Simulation summary

BaCu$_2$Si(100) slab in No. 59, 8.3 Å thick layer by DFT (PBEsol) -> surface energy 0.96 J/m²
GeBiTe$_3$ in No. 2, substitutional As on the Ge site, 1 out of 6 by r2SCAN meta-GGA -> substitution energy -0.03 eV
Fe5Ir in P4/mmm, (110) surface, 7.9 Å film by SevenNet-l3i5 (machine-learned potential) -> surface energy 1.83 J/m²
BaThP2O8 in C2/c, neutral Th-on-Ba antisite, 48-atom cell, from the pure elements by r2SCAN meta-GGA -> formation energy 5.14 eV
Mn$_2$NiAl$_3$(101) slab in No. 123, 8.0 Å thick layer by optB86b-vdW (remark: doubtful: it includes the strain energy of another functional's geometry) -> surface energy 2.30 J/m²
Bi$_3$InSe$_6$(010) slab in No. 11, 4.1 Å thick layer by r2SCAN meta-GGA -> ionization energy 5.81 eV
HfMoS2TeSe in Imm2 by DFT (PBEsol) -> volume 22.1 Å³ per atom
Pd6AuIn5 in Immm, (001) surface, 20.5 Å film by DFT (PBEsol) -> density of states within about 0.2 eV of the Fermi level 0.401 states/eV per atom
AcSCl in No. 216, substitutional Se on the Cl site, 1 out of 16 by TASK -> net spin moment of the cell 0.988 μB, largest spin moment on one atom 0.277 μB
Mg$_2$HgZnS$_4$(11$\bar{2}$0) slab in No. 156, 9.9 Å thick layer by r2SCAN meta-GGA -> calculated band gap 2.18 eV
Sr$_2$CaPbSe$_4$ in No. 10 by MACE-MPA-0 (machine-learned potential) -> shear modulus (Hill average) 27.40 GPa, Young's modulus (Hill average) 68.09 GPa, Poisson's ratio (Hill average) 0.242, longitudinal speed of sound in a polycrystal 3.964 km/s, transverse speed of sound in a polycrystal 2.312 km/s, elastic Debye temperature 246.0 K
CuAl$_2$Se$_3$I(010) slab in No. 8, 3.9 Å thick layer by rev-vdW-DF2 -> calculated band gap 1.74 eV
Hf$_2$SnSb$_3$ in No. 115 by r2SCAN meta-GGA -> lattice constant a 4.060 Å, lattice constant c 8.662 Å
VN in No. 109, substitutional Pb on the vanadium site, 1 out of 18 by r2SCAN+rVV10 -> substitution energy 9.21 eV
TiCoSi$_4$(11$\bar{2}$0) slab in No. 166, 3.6 Å thick layer by r2SCAN meta-GGA -> surface energy 1.64 J/m²
Hf$_5$In(110) slab in No. 123, 8.8 Å thick layer by r2SCAN+SOC -> density of states within about 0.2 eV of the Fermi level 1.038 states/eV per atom
Ca4Mg in P-421c, (110) surface, 9.9 Å film by DFT (PBEsol) -> surface energy 0.52 J/m²
Sr$_2$ZnO$_2$I$_2$ in No. 139 by rVV10 -> formation energy -2.20 eV per atom
Sr$_3$PbTe$_4$ in No. 123 by N12-SX -> calculated smallest direct gap 1.875 eV
BaPdSbO6 in P312, (11-20) facet, 7.9 Å thick film by mBEEF -> calculated band gap 0.00 eV
ZrSe2 in P63mc, sheet, 3 layers by HSE12 -> electron effective mass 0.38 electron masses
MgSnC$_2$O$_6$ in No. 148, substitutional Al on the C site, 1 out of 14 by r2SCAN+rVV10 -> net spin moment of the cell 1 μB, largest spin moment on one atom 0.064 μB
Na$_2$MgAlF$_7$ weberite, neutral vacancy on the Na sublattice (4-fold site), vs. pure elements, 44 atoms/cell by HSE06 hybrid DFT (remark: doubtful: it includes the strain energy of another functional's geometry) -> formation energy 7.88 eV
Pd$_5$Cu$_4$ in No. 139, neutral Cu antisite on the Pd site (next to 6 Cu and 6 Pd), supercell size: 27 atoms by r2SCAN meta-GGA -> mean outward shift of the defect site's first shell of neighbours -0.026 Å, largest shift of a host atom 0.093 Å
Ti$_2$FePtSb$_2$ in No. 43, substitutional Si on the Sb site, 1 out of 8 by DFT (PBEsol) (remark: doubtful: the moment doesn't fit the electron count, so bands are partly filled on this k-mesh) -> net spin moment of the cell 0.821 μB, largest spin moment on one atom 0.335 μB
AgSbS$_2$(100) slab in No. 99, 8.2 Å thick layer by r2SCAN meta-GGA -> mean distance to the nearest neighbour 2.455 Å, distance between the film's outermost nuclei 5.439 Å, shortest distance between two atoms 2.364 Å
YbPb(110) slab in No. 123, 5.0 Å thick layer by r2SCAN+SOC -> work function 2.94 eV
Ca$_2$Ir$_2$Al$_3$(001) slab in No. 12, 12.8 Å thick layer by r2SCAN+rVV10 -> surface energy 1.48 J/m²
NaTl$_2$MnCl$_6$ in No. 87, neutral native Tl interstitial, vs. pure elements, 30 atoms/cell by r2SCAN meta-GGA -> formation energy -0.29 eV
Co$_5$GeSi$_4$(110) slab in No. 83, 18.1 Å thick layer by PET-OMat-S (machine-learned potential) -> surface energy 0.78 J/m²
Sn2Ge3SiN8 in Imm2, neutral N vacancy (next to 2 Ge and 2 Sn), 28-atom cell by r2SCAN meta-GGA -> mean outward shift of the defect site's first shell of neighbours -0.020 Å, largest shift of a host atom 0.228 Å
TaRhCuGa in F-43m, neutral Cu vacancy, 32-atom cell, from the pure elements by DFT (PBEsol) -> formation energy 0.11 eV